Calculated properties

Crystal & Symmetry & Case & Theory & Calculated smallest direct gap [eV] & measured \\
\hline
ordered Sn$_{0.25}$Ge$_{0.5}$Si$_{0.25}$O$_2$ & Cmmm & - & SCAN & 2.486 & - \\
Sb$_2$S$_3$ & R-3m & - & HSE06+D3 & 0.895 & Sb2S3 (Pnma): smallest direct gap 1.72 eV (single crystal, direct, optical absorption) \\
CaCd$_2$Ga$_2$N$_4$ & Cm & - & DFT-HSE06 & 1.156 & - \\
CdZnSeTe & P3m1 & -4.5% biaxial strain in the (0001) plane, other dimensions held & DFT-r2SCAN & 0.640 & - \\